tetragonal F4GaK (space group No. 119), In-on-Ga substitution, 1/5 substitution by PET-OMat-S+D3(BJ) (machine-learned potential) -> substitution energy 0.94 eV
rhombohedral Au2GaLi4Pb (space group No. 160), In-on-Pb substitution, 1/4 substitution by SevenNet-0 (machine-learned potential) -> substitution energy -0.36 eV
trigonal AlInN3Y (space group No. 156), Ti-on-Al substitution, 1/9 substitution by r2SCAN -> substitution energy -0.79 eV
trigonal ordered MoS0.5Te1.5 (space group No. 164), Nb-on-Mo substitution (next to 6 Te), 1/12 substitution by LDA (remark: doubtful: it includes the strain energy of another functional's geometry) -> substitution energy -0.54 eV
cubic As3Ga4N (space group No. 215), P-on-As substitution, 1/12 substitution by LDA (remark: doubtful: it includes the strain energy of another functional's geometry) -> substitution energy -0.27 eV
trigonal AlCu2GaO4 (space group No. 164), Sn-on-Ga substitution, 1/4 substitution by PBEsol -> substitution energy 2.90 eV
trigonal ordered GaSe0.5S0.5 (space group No. 156), Te-on-S substitution (site 1 of 2), 1/8 substitution by PET-MAD-S 1.6+D3(BJ) (machine-learned potential) -> substitution energy 0.94 eV
GeSiO4 (space group Cmmm), F substituting for O (next to 2 Ge and 1 Si), 1 in 16 by r2SCAN -> substitution energy 2.75 eV